Simulation summary

monoclinic SnPt2S2Se4 in C2/m by LDA (remark: doubtful: it relaxed to a cell whose proportions differ from the given one's by over 8%) => formation energy from the elements -0.48 eV atom⁻¹